Calculated properties

## K3TaSeTe3 (R3m)
r²SCAN results
static dielectric constant: 8.6

## Li2Ag2SeS (Pm)
GGA-PBEsol results
remark: doubtful
static dielectric constant: 12.4